Simulation summary

Within r2SCAN molecular dynamics, the recoil ejection of NH3 from the surface of reconstructed NH₂,NH-terminated amorphous Si₃N₄ after addition of HF at 5.2 per nm² (kick along the outward normal to the group NH3 as a whole, which has no covalent bonds to the surface and whose N lies 2.21 Å below the highest atom, 1.16 nm² cell at 0 K, one trajectory after a recoil of 0.5899 eV) (remark: may be off, as the trajectory didn't conserve energy well; a learned potential made the glass) is found to have a height gain of the NH₃ after 20.8 fs of 0.53 angstrom, a height gain of the NH₃ after 41.8 fs of 1.02 angstrom, a height gain of the NH₃ after 65.8 fs of 1.53 angstrom, a height gain of the NH₃ after 91.3 fs of 2.01 angstrom, a height gain of the NH₃ after 119.8 fs of 2.51 angstrom and a height gain of the NH₃ after 149.8 fs of 3.01 angstrom.